First-principles data

## bare Ru(0001), reaction Ru(tmm)(CO)3 → Ru(tmm)(CO)2* + CO* (Ru(tmm)(CO)3 = tricarbonyl(trimethylenemethane)ruthenium) at a full inhibitor layer of 1,2-ethanedithiol (bound by ethanedithiol → C2H5S2* + ½ H2; 3.2 per nm²), 1.57 nm² cell, gas at 10 Pa
transition-state theory on rev-vdW-DF2//r2SCAN+rVV10 results
remark: not checked against measurements; from a constrained structure, not a true saddle; the inhibitors move aside, over an unknown barrier; the top may be a constrained point on the way into the layer; with estimated vibrations
Arrhenius activation energy for reaction from the adsorbed state (250 °C): 0.24 eV
log10[k(250 °C)/s⁻¹] for the adsorbed precursor state reacting: 10.5
log10 k_r (reverse reaction, k_r in s⁻¹) at 250 °C: 3.3
log10 of the forward rate per site in s⁻¹ at 250 °C, ignoring the reverse reaction: -0.6

## hydroxylated monoclinic HfO2(-111), with 2.3 terminal OH and 2.3 bridging OH per nm², reaction O-[C3H9Si]* + HfCl4 → O-HfCl3* + [C3H9Si]Cl at a full inhibitor layer of (dimethylamino)trimethylsilane (bound by SiMe3(NMe2) + H* → SiC3H9* + C2H7N; 3.1 per nm²), 1.31 nm² cell, gas at 10 Pa
transition-state theory on rev-vdW-DF2//r2SCAN+rVV10 results
remark: not checked against measurements; a higher saddle may lie on the way; with estimated vibrations
Arrhenius activation energy for reaction from the adsorbed state (250 °C): 2.62 eV
log10[k(250 °C)/s⁻¹] for the adsorbed precursor state reacting: -14.1
log10 γ (γ = reaction probability per collision) at 250 °C: -28.9